First-principles data

TiMg [P4/nmm], Mn_Mg, substitution level 1/18; r²SCAN; substitutional energy: 0.17 eV